Computed values

PbSr$_3$S$_4$ in Pm$\bar{3}$m | PBE0-1/3 (remark: doubtful: it includes the strain energy of another functional's geometry) | excess enthalpy over a mechanical mixture of Fm$\bar{3}$m PbS and Fm$\bar{3}$m SrS -15.95 meV/atom
PbSrS$_2$ in P4/mmm | LDA (VWN) (remark: doubtful: it includes the strain energy of another functional's geometry) | excess enthalpy over a mechanical mixture of Fm$\bar{3}$m PbS and Fm$\bar{3}$m SrS -15.67 meV/atom